r2SCAN run on CaGa₂Sb₂O₇ in R32, rhombohedral finished: shear modulus = 22 GPa, Young's modulus = 59 GPa
r2SCAN run on Gd₂Co₂Al in Immm, orthorhombic finished: shear modulus = 31 GPa, Young's modulus = 82 GPa
r2SCAN run on NaGd₄S₅ in R3̄m, rhombohedral finished: shear modulus = 41 GPa, Young's modulus = 102 GPa
r2SCAN+rVV10 run on Ba2NiZn in Amm2 finished: shear modulus = 8 GPa, Young's modulus = 20 GPa
r2SCAN run on Ba₄P in Fdd2, orthorhombic finished: shear modulus = 7 GPa, Young's modulus = 17 GPa
r2SCAN run on Li₄OsO₅ in I4/m, tetragonal finished: shear modulus = 72 GPa, Young's modulus = 171 GPa
r2SCAN+U run on Li₄Ni₃Mn(PO₄)₄ in Pm, monoclinic finished: shear modulus = 61 GPa, Young's modulus = 153 GPa
r2SCAN run on ScHf₄C₅ in R3̄m, rhombohedral finished: shear modulus = 160 GPa, Young's modulus = 387 GPa
r2SCAN run on Sc2CoCuSn2 in P-4m2 finished: shear modulus = 55 GPa, Young's modulus = 137 GPa
r2SCAN+U run on BaCr₂(P₂O₇)₂ in P1̄, triclinic finished: shear modulus = 54 GPa, Young's modulus = 126 GPa
r2SCAN+rVV10 run on ZrW₄O₁₂ in I4/mmm, tetragonal finished: shear modulus = 110 GPa, Young's modulus = 273 GPa
r2SCAN+rVV10 run on wurtz-stannite Ag₂CdGeS₄ finished: shear modulus = 15 GPa, Young's modulus = 41 GPa
r2SCAN run on Zr₅Bi in Cmmm, orthorhombic finished: shear modulus = 30 GPa, Young's modulus = 83 GPa
r2SCAN+rVV10 run on AgPS in Pnma, orthorhombic finished: shear modulus = 16 GPa, Young's modulus = 45 GPa
r2SCAN run on Hf₃NbC₄ in R3̄m, rhombohedral finished: shear modulus = 206 GPa, Young's modulus = 490 GPa
r2SCAN+rVV10 run on Rh₃P₂ in P4̄m2, tetragonal finished: shear modulus = 71 GPa, Young's modulus = 192 GPa
r2SCAN run on Y₂NiGe in P2₁/m, monoclinic finished: shear modulus = 45 GPa, Young's modulus = 113 GPa
r2SCAN+rVV10 run on Pr₃Mg₂Zn₉ in Immm, orthorhombic finished: shear modulus = 38 GPa, Young's modulus = 96 GPa
r2SCAN run on Hf₂Zr₃Ge₄ in P2₁/c, monoclinic finished: shear modulus = 71 GPa, Young's modulus = 181 GPa
r2SCAN run on ZrTiPd in Amm2, orthorhombic finished: shear modulus = 46 GPa, Young's modulus = 123 GPa
r2SCAN run on ScIn₂S₄ in C2/m, monoclinic finished: shear modulus = 19 GPa, Young's modulus = 50 GPa
r2SCAN run on Fe₅Ga₃Ge₂ in Cmcm, orthorhombic finished: shear modulus = 69 GPa, Young's modulus = 174 GPa
r2SCAN+rVV10 run on Cu2Sb in P4/nmm finished: shear modulus = 43 GPa, Young's modulus = 114 GPa; vs observed: Young's modulus = 101 GPa (intermetallic grain in 70Bi-20Sb-10Cu solder, nanoindentation)
r2SCAN+U run on Li₅Fe₃As₂O₁₀ in P1, triclinic finished: shear modulus = 55 GPa, Young's modulus = 140 GPa